Computed values

Q: What does RPBE-D3//r2SCAN+rVV10 give for AlMe3 adsorbed on bare α-quartz SiO2(0001), closed by siloxane bridges (coverage 0.70 per nm², intact) (remark: not checked against measurements)?
A: The adsorption energy referenced to half a gas-phase Al2Me6 dimer is -0.04 eV.

Q: What does HSE06-D3(BJ)//r2SCAN+rVV10 give for the reaction AlCH3(g) → AlCH3* (adsorption of a growth species) on H-covered GaN(0001)-2×2 with N adatoms (1.05 nm² cell) (remark: not checked against measurements; a bond of the slab itself opens; includes a rearrangement of the surface)?
A: The E_ads (negative for exothermic adsorption) is -3.44 eV.

Task: estimate the rev-vdW-DF2//r2SCAN+rVV10 result for AlMe2Cl adsorbed on hydroxylated monoclinic HfO2(-111), with 2.3 terminal OH, 2.3 bridging OH and 2.3 H2O per nm² (not dissociated, surface concentration 0.76E14 cm-2) (remark: not checked against measurements; a bond of the surface opens).
Answer: adsorption energy relative to half a free dimethylaluminium chloride molecule, [AlMe2Cl]2 -1.27 eV

Task: estimate the RPBE-D3//r2SCAN+rVV10 result for AlMe2Cl adsorbed on fluorinated wurtzite ZnO(0001), with 5.6 bridging F per nm² (not dissociated, surface concentration 0.92E14 cm-2) (remark: not checked against measurements; the slab has an unscreened polarization field; at best metastable, as a reacted form is lower in r2SCAN+rVV10; a bond of the surface opens).
Answer: adsorption energy relative to half a free dimethylaluminium chloride molecule, [AlMe2Cl]2 -1.64 eV

Task: estimate the RPBE-D3(0) on r2SCAN+rVV10 geometries result for one H2O molecule on free-standing monolayer h-BN with a ten-atom hole (two fused rings) whose 8 rim atoms each carry one H (the relaxed defect's two sides differ, and one is called the upper) (remark: r2SCAN+rVV10 missed its lab check on the few such cases measured; the molecule can also react with the sheet).
Answer: adsorption energy (in its physisorption well on the upper side, negative if bound) -0.370 eV

Q: What does rev-vdW-DF2 give for Al(CH3)2Cl/Al(111) (clean surface) (not dissociated, surface concentration 0.91E14 cm-2) (remark: the same calculation in r2SCAN+rVV10 missed its lab check)?
A: The adsorption energy relative to half a free dimethylaluminium chloride molecule, [AlMe2Cl]2 is -0.28 eV.

Task: estimate the r2SCAN+rVV10 on rescaled rev-vdW-DF2 geometries result for N adsorbed on Si-terminated ZrSi2(021) (axes c < a < b, 1.6 N atoms/nm², most stable site) (remark: the same calculation in rev-vdW-DF2 missed its lab check on pure metals).
Answer: ΔE_N = E(N*) + (3/2) E(H2, gas) − E(*) − E(NH3, gas) -0.19 eV

Task: estimate the RPBE-D3//r2SCAN+rVV10 result for AlMe3 adsorbed on β-Si3N4(0001) with 6.0 NH2 and 6.0 NH per nm² (not dissociated, surface concentration 0.67E14 cm-2) (remark: not checked against measurements).
Answer: adsorption energy referenced to half a gas-phase Al2Me6 dimer -0.96 eV

Task: estimate the RPBE-D3(0) on r2SCAN+rVV10 geometries result for one O2 molecule on free-standing monolayer 1H-WS2 with two S vacancies, one in each face and as close as they can be (remark: r2SCAN+rVV10 missed its lab check on the few such cases measured; the molecule can also react with the sheet).
Answer: physisorption energy E_phys (negative if exothermic) -0.153 eV

Task: estimate the r2SCAN+rVV10 on rescaled rev-vdW-DF2 geometries result for atomic Cl on the Si-terminated tetragonal WSi2(112) surface (Cl at 1.2 at./nm², strongest binding site) (remark: the same calculation in rev-vdW-DF2 missed its lab check on pure metals).
Answer: adsorption energy (Cl taken from gaseous HCl minus ½ H2, negative if exothermic) -1.70 eV

Q: What does rev-vdW-DF2 give for P* on Ru(0001) (P at 1.7 at./nm², strongest binding site) (remark: this method missed its lab check on pure metals)?
A: The ΔE_P = E(P*) + (3/2) E(H2, gas) − E(*) − E(PH3, gas) is -2.25 eV.

Task: estimate the r2SCAN+rVV10 result for AlCl3 on a free-standing WSe2 monolayer (not dissociated, surface concentration 0.66E14 cm-2) (remark: not checked against measurements).
Answer: energy of adsorption from half an isolated Al2Cl6 molecule -0.04 eV

Task: estimate the vdW-DF2 result for AlCl3 adsorbed on bare θ-TaN(0001), ending in Ta (coverage 1.12 per nm², intact) (remark: the same calculation in r2SCAN+rVV10 missed its lab check; the surface is metastable, as it has a lower form; at best metastable, as a reacted form is lower in r2SCAN+rVV10).
Answer: energy of adsorption from half an isolated Al2Cl6 molecule -1.35 eV

Q: What does RPBE-D3//r2SCAN+rVV10 give for AlMe2Cl adsorbed on bare rutile TiO2(110) (not dissociated, surface concentration 0.87E14 cm-2) (remark: not checked against measurements; depends on the slab's thickness)?
A: The adsorption energy relative to half a free dimethylaluminium chloride molecule, [AlMe2Cl]2 is -1.16 eV.

Task: estimate the rev-vdW-DF2 result for O* on Cu(111) (O at 2.0 at./nm², strongest binding site) (remark: this method missed its lab check on pure metals).
Answer: oxygen chemisorption energy (gas reference: H2O minus H2, exothermic negative) 0.67 eV

Q: What does rev-vdW-DF2 give for AlCl3 on bare beta-Mo2N(001) (not dissociated, surface concentration 0.69E14 cm-2) (remark: the same calculation in r2SCAN+rVV10 missed its lab check; the surface is metastable, as it has a lower form)?
A: The energy of adsorption from half an isolated Al2Cl6 molecule is -2.34 eV.

Q: What does rev-vdW-DF2//r2SCAN+rVV10 give for AlMe2Cl adsorbed on bare Ge(100), with buckled dimers (p(2×2)) (not dissociated, surface concentration 0.78E14 cm-2) (remark: the same calculation in r2SCAN+rVV10 missed its lab check; at best metastable, as a reacted form is lower in r2SCAN+rVV10)?
A: The adsorption energy relative to half a free dimethylaluminium chloride molecule, [AlMe2Cl]2 is -0.64 eV.

Q: What does HSE06-D3//r2SCAN+rVV10 give for AlMe3 adsorbed on bare α-Al2O3(1-102) (not dissociated, surface concentration 0.82E14 cm-2) (remark: not checked against measurements)?
A: The adsorption energy referenced to half a gas-phase Al2Me6 dimer is -2.26 eV.

Q: What does rev-vdW-DF2 on r2SCAN+rVV10 geometries give for one Kr atom on free-standing graphene with a six-atom hole (one ring) whose 6 rim atoms each carry one H (remark: r2SCAN+rVV10 missed its lab check on the few such cases measured)?
A: The physisorption energy E_phys (negative if exothermic) is -0.143 eV.

Task: estimate the r2SCAN+rVV10 result for the reaction P2(g) → P2* (adsorption of a growth species) on clean Si(001)-2×1, with its top layer of Ge (2.36 nm² cell) (remark: not checked against measurements).
Answer: E_ads (negative for exothermic adsorption) -2.55 eV

Q: What does HSE06-D3(BJ)//r2SCAN+rVV10 give for the reaction InCH3(g) → InCH3* (adsorption of a growth species) on H-passivated GaP(001) 2×2 surface (one H on each dimer, 1.18 nm² cell) (remark: not checked against measurements)?
A: The adsorption energy (negative if bound) is -0.93 eV.

Task: estimate the r2SCAN+rVV10 result for the reaction GaCl(g) → GaCl* (adsorption of a growth species) on H-terminated InN(0001) (H on 3 of every 4 surface atoms, 1.30 nm² slab cell) (remark: not checked against measurements).
Answer: E_ads (negative for exothermic adsorption) -1.58 eV

Q: What does rev-vdW-DF2 give for F_ad on NiSi(111) (mixed Ni/Si termination) (axes b < a < c, 1.3 F atoms/nm², most stable site) (remark: this method missed its lab check on pure metals)?
A: The adsorption energy (F taken from gaseous HF minus ½ H2, negative if exothermic) is -1.80 eV.

Task: estimate the RPBE on rescaled rev-vdW-DF2 geometries result for N* on Ir(100) (N at 1.7 at./nm², strongest binding site) (remark: the same calculation in rev-vdW-DF2 missed its lab check on pure metals; the real surface reconstructs, unlike this one).
Answer: ΔE_N = E(N*) + (3/2) E(H2, gas) − E(*) − E(NH3, gas) 1.08 eV